Simulation summary

r²SCAN run on F diffusion along the Σ9 (114)[1-10] symmetric tilt grain boundary in fcc Ir (remark: this method missed its lab check) finished: ΔE_seg (reference: most stable solute site in bulk Ir, negative = segregation favored) = -1.66 eV